Calculated properties

amorphous HfO2 surface with an OH density of 6.7 nm⁻², reaction Hf(NMe2)4 → HfC8H24N4(H)* (in which the surface's O-H bond parts, with what it took from the surface in brackets; Hf(NMe2)4 = tetrakis(dimethylamido)hafnium) at a full inhibitor layer of acetylacetone (enol) (bound by Hacac + OH* → C5H7O2* + H2O; 3.3 per nm²), less one molecule per cell,, slab cell with a surface area of 1.19 nm²
functional: r2SCAN+rVV10
remark: not checked against measurements; from a constrained structure, not a true saddle; one patch of a glass that a learned potential made; the top may be a constrained point on the way into the layer
transition-state energy relative to the separated reactants: -0.34 eV
change in transition-state energy due to the inhibitor (inhibited − uninhibited, most favorable site on each): 2.11 eV

silicon-doped HfO2, monoclinic P21/c polymorph, 6.25% cation-site doping, epitaxially strained to the (001) plane of the polar phase at -3% biaxial strain, in its own lowest-energy orientation, single Hf30Si2O64 SQS
functional: GGA-PBEsol
remark: not checked against measurements
minimum pseudocubic lattice parameter: 4.838 Å
intermediate pseudo-cubic cell parameter: 5.107 Å
maximum pseudocubic lattice parameter: 5.363 Å

a-Si3N4 slab terminated by NH2 (4.3 nm⁻²) and NH (4.3 nm⁻²), reaction [C4H10N]H* + Hf(NMe2)4 → [C4H10N]Hf(NMe2)3* + HNMe2 (Hf(NMe2)4 = tetrakis(dimethylamido)hafnium) at a full inhibitor layer of butylamine (bound by BuNH2 → C4H11N*; 1.7 per nm²), slab cell with a surface area of 1.16 nm²
functional: rev-vdW-DF2//r2SCAN+rVV10
remark: not checked against measurements; its edge-sharing tetrahedra may be unusually reactive; one patch of a glass that a learned potential made; other bonds change too; the slab has a lower form
final-state energy with products adsorbed, relative to reactants at infinite separation: -1.15 eV
ΔE_rxn (separated reactants → separated products): -0.74 eV

gas-phase dissociation RhCp(CO)(OH2) → RhCp(CO) + H2O
functional: ωB97M-V//ωB97X-D3(BJ)
remark: not checked against measurements; a ground state's spin is unsure
bond strength (BDE, 0 K): 0.74 eV

Au [Fm-3m], freestanding 1.43-nm-thick (111)-oriented thin film, number of atomic layers N = 6
functional: PBEsol on rescaled r2SCAN geometries
remark: this method missed its lab check on elements' work functions
work function: 5.31 eV

Mo in place of one Sc atom 0.2 Å below the Al/Sc-terminated Al3Sc(111) surface
functional: rev-vdW-DF2
z(Mo) − z(top atoms of clean surface): -0.56 Å
displacement Δr of Mo from its nominal lattice site: 0.32 Å
closest molybdenum–aluminum contact distance: 2.61 Å
net Bader charge of Mo: -1.47 e
maximal displacement magnitude among host atoms: 0.09 Å

single MoS2 sheet, recoil ejection of S from the surface, momentum imparted along the outward normal to the topmost atom, S, held to the surface by 3 S-Mo bonds, 1.40 nm² surface cell at 0 K
functional: r²SCAN
mean length of its S-Mo bonds to the surface (before the kick): 2.40 Å
QTAIM charge of the kicked S atom prior to the kick: -0.57 e
average Bader charge on the bonded Mo neighbours prior to recoil: 1.13 e

C2H5* + O* → CH3CH* + OH* on Co(0001)
functional: harmonic transition-state theory on optB88-vdW//rev-vdW-DF2
remark: the same calculation in rev-vdW-DF2 missed its lab check on barriers
log10 of the forward rate constant in s⁻¹ at 200 °C, per site at unit coverages: 1.8
log10 of the forward rate constant in s⁻¹ at 300 °C, per site at unit coverages: 3.8
log10 of the forward rate constant in s⁻¹ at 400 °C, per site at unit coverages: 5.2
300 °C reverse rate constant per site at unit coverages, log10(k/s⁻¹): 4.3

the reaction CO* → C* + O* on Ir(111) precovered with 3.9 CH per nm², 1.03 nm² cell
functional: RPBE//rev-vdW-DF2
transition-state energy relative to the adsorbed reactant: 3.75 eV
reverse barrier height, E_b,rev, from products at infinite separation on the surface: 1.71 eV
TS energy vs. gas-phase reactant: 2.19 eV
E_TS(covered) − E_TS(clean), both relative to the gas phase: 0.50 eV

anatase TiO2(001) hydroxylated to 4.7 terminal OH groups/nm², N atom (in NH4, which has no bond to the surface; bonded to 4 H; donating 3 H bonds to O) of reacted NH3 (turned into NH4 (with H from the slab, with no bond to the surface)), surface coverage 0.78 nm⁻²
functional: r2SCAN ΔSCF on r2SCAN+rVV10 geometries
remark: not checked against measurements; the real surface's full reconstruction is left out; other products may be lower
N 1s binding energy shift relative to N bonded to 3 H in gas-phase NH3: 1.97 eV
ΔBE_initial(N 1s) vs. N bonded to 3 H in NH3(g): 3.77 eV
final-state contribution to the N 1s core-level shift relative to N bonded to 3 H in gas-phase NH3: -1.80 eV

L12 Zr3Al
functional: RPBE
a-axis length: 4.414 Å
expt.: a = 4.372 Å (Cu3Au type)

Si(100)-p(2×2) (clean, buckled dimers), C atom (in CH3; bonded to 3 H, and to Si of the surface) of reacted AlMe3 (split into C2H6Al (on Si) and CH3 (on Si)), surface coverage 0.85 nm⁻²
functional: r2SCAN ΔSCF on r2SCAN+rVV10 geometries
remark: not checked against measurements; other products may be lower
C 1s XPS chemical shift vs. gas-phase Al(CH3)3 (its C bonded to 3 H and Al): -0.54 eV
initial-state shift ΔE_init(C 1s) relative to C bonded to 3 H and Al in a free AlMe3 molecule: 1.42 eV
final-state (screening) part of the C 1s shift (relative to C bonded to 3 H and Al in gaseous AlMe3): -1.96 eV

β-SiC, interstitial P atom
functional: DD-RSH-CAM
remark: a lower state may be missing; a charge may not be stable; the guest may have taken a host atom's site; this method missed its lab check
charge-state transition level (+3/+2) referenced to the VBM: 1.17 eV
charge-state transition level (+3/+2) under the CBM: 1.28 eV

amorphous InGaZnO4 (a-InGaZnO4), O atom (bonded to 1 In, 1 Ga and 1 Zn; 3.66 Å from the defect) at an O vacancy (charge 0; the missing O was bonded to 2 Ga and 1 Zn; nearest metals Ga at 1.3 Å, Zn at 1.9 Å, Ga at 2.5 Å, Ga at 3.1 Å and Zn at 3.4 Å)
functional: r²SCAN
remark: not checked against measurements; a learned potential made the glass; with the core hole its sign may differ
initial-state O 1s core-level binding energy shift relative to the O average in the defect-free film: -0.15 eV
initial-state O 1s core-level binding energy shift relative to the same atom in the defect-free structure: 0.04 eV

amorphous In-Ga-O with In:Ga = 1:2, O atom (bonded to 3 Ga; to 1 In and 3 Ga without the defect; 3.71 Å from the defect) at an O vacancy (charge +2; the missing O was bonded to 1 In and 2 Ga; nearest metals In at 1.9 Å, Ga at 2.0 Å, Ga at 2.1 Å, In at 3.3 Å and In at 3.4 Å)
functional: r²SCAN
remark: such values missed their lab check; a learned potential made the glass; includes a lasting rearrangement of the glass
C_Q(¹⁷O): 6.53 MHz
asymmetry η_Q of the quadrupole coupling tensor: 0.45

amorphous In-Ga-O with In:Ga = 3:1, O atom (bonded to 3 In and 1 Ga at 1.90 to 2.32 Å), pristine structure from quench run 3
functional: HSE06 on r2SCAN geometries
remark: such values missed their lab check; a learned potential made the glass
C_Q(¹⁷O): -2.23 MHz

Si/Ti-terminated Ti5Si3(0001) with one Ti atom 1.1 Å below the surface replaced by Al
functional: rev-vdW-DF2
z(Al) − z(top atoms of clean surface): -0.99 Å
displacement Δr of Al from its nominal lattice site: 0.14 Å
closest aluminum–silicon contact distance: 2.54 Å
closest aluminum–titanium contact distance: 2.81 Å
net Bader charge of Al: 1.45 e
maximal displacement magnitude among host atoms: 0.05 Å

Σ39 (752)[-111] symmetric tilt grain boundary in bcc W
functional: GGA-PBEsol
remark: not checked against measurements
work of separation of the interface: 5.04 J m⁻²

amorphous In-Ga-Zn oxide (In:Ga:Zn = 10:1:1), 13 non-hydroxyl O atoms (those within 4 Å of the defect) at interstitial H (charge +1; as a hydroxyl; nearest metals Zn at 2.4 Å, In at 2.6 Å, Ga at 2.6 Å, In at 2.7 Å and In at 2.8 Å)
functional: r²SCAN
remark: not checked against measurements; a learned potential made the glass; without the cell's charged background, about 0.2 eV higher per unit of positive charge
initial-state ⟨E_B(defect) − E_B(no defect)⟩ for the O 1s level of the same atoms: 0.16 eV

amorphous In-Ga-Zn-O (In:Ga:Zn = 3:1:1), O atom (bonded to 3 In and 1 Zn; 2.56 Å from the defect) at interstitial H (charge -1; as a hydroxyl; nearest metals In at 2.5 Å, Zn at 2.7 Å, In at 2.7 Å, In at 2.8 Å and In at 3.1 Å)
functional: LAK on r2SCAN geometries
remark: such values missed their lab check; a learned potential made the glass; it may ionize in a larger cell; metals trap two of the electrons, and in HSE06 such forms are almost never as stable as charge +1; includes a lasting rearrangement of the glass
C_Q(¹⁷O): 1.99 MHz

O vacancy near the amorphous HfO2/amorphous InGa3Zn2O8 interface, at a depth of 6.3 Å in amorphous InGa3Zn2O8 from interface 1, with 2 Ga and 1 In nearest neighbors
functional: r²SCAN
remark: one site in one model; a nearby site is lower; a lower state of another sort isn't counted; a lower structure may be missing; the same calculation in HSE06 missed its lab check
effective electron correlation energy, U_eff, of the defect in charge state +1: -1.20 eV

one germanium atom incorporated on the nickel sublattice of NiAl at 1.4 Å below the aluminum-terminated (100) face
functional: rev-vdW-DF2
remark: this method missed its lab check on pure metals; metastable, as the impurity lies over 1 eV lower away from the site; reference state: run without spin, though it may be magnetic
segregation energy ΔE_seg referenced to a like site 4.3 Å beneath the surface (negative values favour this site): -0.30 eV

fluorinated β-Ga2O3 (010) surface with an F coverage of 11.6 nm⁻², ligand transfer F* + Al(CH3)3 → CH3* + AlF(CH3)2, which hands CH3 to a top Ga atom (originally bonded to 3 F and 2 O), A = 1.37 nm² per surface cell
functional: rev-vdW-DF2//r2SCAN+rVV10
remark: not checked against measurements; the surface is metastable, as it has a lower form
ΔE_rxn (separated reactants → separated products): -1.34 eV
reaction energy with products still adsorbed, relative to the separated reactants: -2.60 eV
reaction energy of the product desorption step: 1.26 eV

cerium-doped Hf0.5Zr0.5O2, antipolar orthorhombic phase (Pbca), dopant concentration 3.12% of cation sites, unstressed, disorder represented by a single Zr16Hf15CeO64 quasirandom cell
functional: DFT-LDA
remark: not checked against measurements
energy relative to the polar o-phase (Pca2_1): -14.2 meV per formula unit